Calculated properties

Calculations on the vacancy–oxygen complex (Vac<sub>N</sub>–O<sub>N</sub>) in w-AlN (charge -2, atom: Al with 2 N at 2.09 to 2.11 Å, 3 Al at 2.53 to 2.54 Å and 1 O at 2.59 Å, 1.3 Å from the defect) with PBEsol ΔSCF on r2SCAN geometries (remark: such values missed their lab check, which had only other elements) yield an Al 2p binding energy shift with respect to the pristine bulk of -2.34 eV.